Computed values

Crystal & Symmetry & System & Method & Remark & Strain normal to the (001) plane [%] \\
\hline
LiInO$_2$ & I4$_1$/amd, tetragonal & (001) in-plane biaxial strain of -1.2% & GGA-PBE & - & 2.374 \\
ZrO2 & P42/nmc & +2.4% biaxial strain in the (001) plane & GGA-PBE & - & -0.849 \\
Na6AsPSe8 & P-4 & +0.75% biaxial strain in the (001) plane & GGA-PBEsol & - & -0.596 \\
GeSc$_2$Se$_2$Te$_2$ & I-4m2, tetragonal & (001) in-plane biaxial strain of -0.75% & GGA-PBEsol & - & 0.145 \\
L10 PtPd & - & (001) in-plane biaxial strain of -0.75% & GGA-PBE & - & 1.048 \\
YPd3Ge & P4mm & +2% biaxial strain in the (001) plane & GGA-PBEsol & - & -2.157 \\
ordered Sn$_{0.5}$Ge$_{0.5}$O & P4/nmm, tetragonal & (001) in-plane biaxial strain of -0.8% & rev-vdW-DF2 & - & 0.489 \\
Cu$_4$PdNiSn$_2$ & Pmm2, orthorhombic & (001) in-plane biaxial strain of -3% & GGA-PBEsol & - & 4.094 \\
Cs$_2$LiInCl$_6$ & P4/mmm, tetragonal & (001) in-plane biaxial strain of -0.8% & GGA-PBEsol & - & 0.719 \\
Hf2Ni2Al & P4/mbm & +1.6% biaxial strain in the (001) plane & GGA-PBE & - & -1.749 \\
D022 TiAl3 & I4/mmm & +3% biaxial strain in the (001) plane & GGA-PBEsol & - & -1.278 \\
ordered SrHf$_{0.5}$Ti$_{0.5}$O$_3$ & P4mm, tetragonal & (001) in-plane biaxial strain of +3% & GGA-PBEsol & - & -1.855 \\
SrPt2As2 & P4/nmm & -3% biaxial strain in the (001) plane & GGA-PBEsol & - & 3.889 \\
FeNi$_2$Ge & P4/mmm, tetragonal & (001) in-plane biaxial strain of +2% & GGA-PBEsol & not the ground state & -1.912 \\
ordered Sn$_{0.25}$Si$_{0.25}$Ge$_{0.5}$ & I-42d, tetragonal & (001) in-plane biaxial strain of -3% & GGA-PBEsol & - & 2.505 \\
ordered W$_{0.5}$Mo$_{0.5}$O$_3$ & P4cc, tetragonal & (001) in-plane biaxial strain of -0.8% & GGA-PBEsol & - & 0.305 \\
BeFeNi$_2$ & P4/mmm, tetragonal & (001) in-plane biaxial strain of +0.75% & GGA-PBE & - & -0.822 \\
Fe5B2P & I4/mcm & +3% biaxial strain in the (001) plane & GGA-PBEsol & - & -3.356 \\
ordered Zr$_{0.75}$Hf$_{0.25}$O$_2$ & P-4m2, tetragonal & (001) in-plane biaxial strain of +1.5% & GGA-PBEsol & - & -0.580 \\
MgZnO2 & P4/mmm & +1.5% biaxial strain in the (001) plane & GGA-PBEsol & - & -1.238 \\
CaMnAsBi & I4/mmm, tetragonal & (001) in-plane biaxial strain of +1.5% & GGA-PBE & - & -1.085 \\
La$_2$O$_2$Te & I4/mmm, tetragonal & (001) in-plane biaxial strain of +2% & GGA-PBE & - & -1.508 \\
L10 FePt & - & (001) in-plane biaxial strain of -1% & DFT-LDA & - & 1.003 \\
Zn2STe & P-4m2 & -2% biaxial strain in the (001) plane & GGA-PBE & - & 2.185 \\
MgPbBi$_2$ & P4/mmm, tetragonal & (001) in-plane biaxial strain of -2.4% & GGA-PBEsol & - & 2.823 \\
TeO2 & P43212 & -1.6% biaxial strain in the (001) plane & GGA-PBE & - & 0.560 \\
K$_2$OsCl$_5$Br & I4mm, tetragonal & (001) in-plane biaxial strain of -3% & GGA-PBE & - & 3.049 \\
Fe$_8$Co$_7$Ni & P4/mmm, tetragonal & (001) in-plane biaxial strain of -1% & GGA-PBE & - & 1.329 \\
NaLaZr2O6 & I-42m & -1.5% biaxial strain in the (001) plane & GGA-PBE & - & 0.987 \\
ordered PbHf$_{0.5}$Ti$_{0.5}$O$_3$ & I4/m, tetragonal & (001) in-plane biaxial strain of -0.8% & GGA-PBEsol & - & 0.635 \\
Fe$_3$Ni$_2$ & P4/mmm, tetragonal & (001) in-plane biaxial strain of -2% & GGA-PBEsol & - & 1.786 \\
Ni$_9$Al$_3$C & P4/mmm, tetragonal & (001) in-plane biaxial strain of +2.4% & GGA-PBE & - & -2.973 \\